Calculated properties

According to r²SCAN+rVV10, trigonal CdAl₂Br₆Cl₂ (space group #147) has an effective mass of conduction electrons within the a–b plane of 0.53 m₀ and an electron mass parallel to the c-axis of 0.57 m₀.